Calculated properties

[r2SCAN meta-GGA] GaTaO4 in I4_1md: me* = 0.91 m_e
[HSE06 hybrid DFT] Ca2AgIn in Fm-3m: near-Fermi-level density of states (DOS, window half-width ≈ 0.2 eV) = 0.514 states/eV per atom, ⟨vF⟩ = 7.793 10⁵ m/s
[HSE06 hybrid DFT] SrMgH4 in Cmc2_1, (010) surface, film thickness 19.9 Å: calculated lowest direct band-gap energy E_dir = 4.105 eV
[HSE06 hybrid DFT] Sn3Si2 in Cm, point defect Ge(Si) (next to 1 Si and 3 Sn), substitution level 1/12: substitution energy = -0.17 eV